gaseous Si(O)HBr⁺, doublet, cation of: bromohydridooxosilicon | ωB97X-D3(BJ) (remark: the ion is at best metastable) | net Hirshfeld spin population at the H site 0.02 | net Hirshfeld spin population at the Br site 0.04
gaseous Mo(O)HCl⁺, quartet, rearranged, cation of: chlorohydridooxomolybdenum | ωB97X-D3(BJ) | net Hirshfeld spin population at the H site 0.01 | net Hirshfeld spin population at the Cl site 0.07
gaseous CHFBrI⁺, doublet, rearranged, cation of: bromofluoroiodomethane | ωB97X-D3(BJ) | net Hirshfeld spin population at the H site 0.00 | net Hirshfeld spin population at the F site 0.00 | net Hirshfeld spin population at the Br site 0.34 | net Hirshfeld spin population at the I site 0.65
gaseous SiHBr2I⁻, doublet, anion of: dibromoiodosilane | ωB97X-D3(BJ) | net Hirshfeld spin population at the H site 0.02 | lowest integrated spin density on a single Br atom (Hirshfeld partitioning) 0.07 | maximum Hirshfeld atomic spin population for Br 0.18 | net Hirshfeld spin population at the I site 0.27
gaseous SiHFBrI⁻, doublet, anion of: bromofluoroiodosilane | ωB97X-D3(BJ) | net Hirshfeld spin population at the H site 0.04 | net Hirshfeld spin population at the F site 0.03 | net Hirshfeld spin population at the Br site 0.18 | net Hirshfeld spin population at the I site 0.24